First-principles data

| Crystal | Space group | Functional | Atomic volume [A^3/atom] |
|---|---|---|---|
| Hg2S3TeZn2 | R3m, No. 160 | SevenNet-l3i5 (machine-learned potential) | 25.3 |
| Nb7Sn | I4/mmm | DFT-PBEsol | 18.0 |